{"formula": "oxygen vacancy with incorporated hydrogen near the interface between amorphous ZrO₂ and the amorphous Al₂O₃ beneath it", "case": "0.1 Å into the amorphous Al2O3 from interface 1", "xc": "TASK", "remark": "one site in one model; shallow levels aren't counted; the passivant doesn't stay bonded at the defect; the defect moves or rebonds away from this site; includes a wider rearrangement of the stack", "stable charge with the Fermi level at the VBM of amorphous ZrO2 [e]": 3, "stable charge with the Fermi level at the CBM of amorphous ZrO2 [e]": -1}